Calculated properties

monoclinic Ca<sub>3</sub>Be<sub>4</sub>Zn<sub>2</sub>As<sub>6</sub> (C2/c, No. 15) was studied in r²SCAN+rVV10, where its formation energy equals -0.77 eV/atom. Within DD-r²SCANH with spin-orbit coupling, Mo3N2S6 (Amm2) is found to have a calculated band gap of 2.29 eV.